HCOOH* → HCO* + OH* on CO-precovered Mo(321) (9.0 CO/nm²), A = 1.11 nm² / harmonic transition-state theory on optB88-vdW//rev-vdW-DF2 (remark: the same calculation in rev-vdW-DF2 missed its lab check on clean surfaces' barriers; the layer has a lower arrangement that the search missed; the barrier may be too high, as the path starts above the reactants' lowest state; the layer rearranges into a higher form than its reference, and a lower one may exist; the search may have missed a lower arrangement of the layer; any barrier to entering the layer is left out) / log10(reaction probability per collision from the gas) at 300 °C, site blocking by the layer ignored 0.0